Simulation summary

| Compound | Case | Method | Remark | Sublimation enthalpy at 298 K [kJ/mol] |
|---|---|---|---|---|
| solid Mo(C5H5)(allyl)(CO)2 | hypothetical molecular crystal built by substitution in the Cr analogue's structure, P21/c, 8 f.u. in the primitive cell, crystallographic disorder replaced by an ordered arrangement | r2SCAN+rVV10//rev-vdW-DF2 | the same calculation in rev-vdW-DF2 missed its lab check on differences between like compounds | 93.4 |
| solid Bi(iPr)3 | molecular crystal, space group Pc, 2 formula units per primitive cell | PBE0-D4//rev-vdW-DF2 | the same calculation in rev-vdW-DF2 missed its lab check on differences between like compounds | 71.2 |
| solid W(C5H4tBu)2H2 | molecular crystal, space group P-1, 2 formula units per primitive cell, hypothetical packing copied from the Mo analogue | rev-vdW-DF2 | this method missed its lab check on differences between like compounds; this functional's sublimation energies depend on the pseudopotentials | 116.9 |
| solid C15H30N3S6Sb (SMILES CCN(CC)C(=S)[S][Sb]([S]C(=S)N(CC)CC)[S]C(=S)N(CC)CC) | molecular crystal in P21/c with Z = 4 in the primitive cell, ordered approximant of a disordered structure | r2SCAN+rVV10//rev-vdW-DF2 | the same calculation in rev-vdW-DF2 missed its lab check on differences between like compounds | 196.4 |